crystal  symmetry  system  theory  remark  result
SnZnSc  Pnma, No. 62  (010) slab, 8.6 Å thick film  r2SCAN+D3(BJ)-ATM  -  electronic density of states near the Fermi level (within about 0.2 eV) 0.575 states/eV per atom
Al2Y6N  Fm-3m, No. 225  (111) slab, 11.0 Å thick film  HSE06 hybrid DFT  doubtful: it includes the strain energy of another functional's geometry  surface energy σ 1.06 J/m²
ordered Ba0.5Ca1.5Ge  Pmc2_1, No. 26  (010) slab, 9.0 Å thick film  HISS+SOC  -  theoretical energy band gap 0.51 eV
La2AsTe  P4/mmm, No. 123  (110) slab, 15.6 Å thick film  DFT (PBEsol)  -  surface energy σ 0.52 J/m²
AuSc5Mg4  P4/mmm, No. 123  Mn substitutional on Mg (8-fold site), 1 in every 16 substituted  HSE06 hybrid DFT  doubtful: it includes the strain energy of another functional's geometry  energy of substitution 1.51 eV
SnTiS3Se  Cm, No. 8  ultrathin sheet, 1 ML  HSE06+D3(BJ)  doubtful  conduction band minimum below the vacuum level 6.19 eV
Mg3Ca4H14  P-62m, No. 189  neutral H-site vacancy (12-fold site), 63-atom host supercell  DFT-LDA  -  net spin magnetisation per cell 1 μB; highest spin moment of any atom 0.173 μB
ordered PtSSe0.5Te0.5  P3m1, No. 156  -  r2SCAN+D3(BJ)  -  electronic density of states near the Fermi level (within about 0.4 eV) 0.210 states/eV per atom
rock-salt NbC  Fm-3m  S substituting for C, 1 in 27  MS-B86bl  doubtful: it includes the strain energy of another functional's geometry  energy of substitution 0.83 eV
Co3RhRu3  R3m, No. 160  (11-20) slab, 5.2 Å thick film  DFT (PBEsol)  -  work function φ 4.61 eV
ordered In0.5Ga0.125Al0.375Sb  Cm, No. 8  -  DFT (PBEsol)  -  formation energy per atom -0.09 eV per atom
TiAu4  C2/m  Ru substituting for Ti, 1 in 6  HSE06 hybrid DFT  -  electronic density of states near the Fermi level (within about 0.4 eV) 0.255 states/eV per atom; spin polarization around the Fermi energy 11.25 %; net spin magnetisation per cell 6.01 μB; highest spin moment of any atom 2.490 μB
alpha-MoNiO4  -  Co substitutional on Mo (site 2 of 2), 1 in every 4 substituted  r2SCAN+rVV10  doubtful: it includes the strain energy of another functional's geometry  energy of substitution 6.94 eV
Sc4GeTe4  C2/m, No. 12  -  DFT (PBEsol)  -  electronic density of states near the Fermi level (within about 0.2 eV) 0.169 states/eV per atom
ZnCoZr  P-62m, No. 189  (10-10) slab, 5.9 Å thick film  r2SCAN meta-GGA  -  average nearest-neighbor distance 2.496 Å; geometric slab thickness excluding atomic radii 4.402 Å; shortest interatomic distance d_min 2.414 Å
AgSc5S8  F-43m, No. 216  -  HSE06 hybrid DFT  -  a 10.74 Å; mass per unit volume 3.160 g/cm^3; average nearest-neighbor distance 2.501 Å; average distance from S to its 4 nearest neighbors 2.567 Å